## beta-Si3N4 (0001) with 6.0 OH and 6.0 NH groups per nm², reaction O-[C4H12NSi]* + HfCl4 → O-HfCl3* + [C4H12NSi]Cl at a full inhibitor layer of bis(dimethylamino)dimethylsilane (bound by SiMe2(NMe2)2 + H* → SiC4H12N* + C2H7N; 2.0 per nm²), 1.50 nm² cell
HSE06-D3(BJ)//r2SCAN+rVV10 results
remark: not checked against measurements; the slab has a lower form
apparent activation energy relative to the separated reactants: 1.42 eV
activation barrier relative to the adsorbed state: 2.30 eV
reaction energy from the separated reactants to the adsorbed products: -0.07 eV
ΔE_rxn (separated reactants → separated products): 0.17 eV